AlNaSe<sub>2</sub> in I-42d
functional: PBEsol
formation enthalpy: -1.00 eV atom⁻¹

In<sub>8</sub>La<sub>3</sub>Ca in R3m
functional: r²SCAN
formation enthalpy: -0.58 eV atom⁻¹

Sc<sub>2</sub>YTe<sub>4</sub> in C2/m
functional: PBEsol
formation enthalpy: -1.30 eV atom⁻¹

AgCu<sub>2</sub>LiO<sub>4</sub> in Pmm2
functional: HSE06
remark: doubtful: it includes the strain energy of another functional's geometry
formation enthalpy: -0.50 eV atom⁻¹